Calculated properties

| crystal | case | theory | remark | Ir 4f7/2 core-level binding energy relative to EF (calibrated against one experimental peak) [eV] | XPS chemical shift of Ir 4f7/2 from the substrate component [eV] |
|---|---|---|---|---|---|
| Ir(111) with a quarter monolayer of O adsorbed at fcc hollows in a (2×2) pattern | surface Ir atom (bonded to O and 9 Ir, and to In of the adsorbate; 1.2 Å below the adsorbate-free surface's top heavy atom; one of 3 alike) beside intact adsorbed InMe3, adsorption density 0.98 nm⁻² | RPBE ΔSCF on r2SCAN+rVV10 geometries | its lab check passed, but had no case like this; at best metastable, as a reacted form is lower | 60.70 | -0.11 |